1. Ca$_{12}$H$_4$Si$_3$O$_{16}$ (space group #81): r2SCAN meta-GGA enthalpy of formation -2.8 eV per atom
2. AsP$_{14}$S$_2$ (space group #7): r2SCAN+rVV10 enthalpy of formation 0.0 eV per atom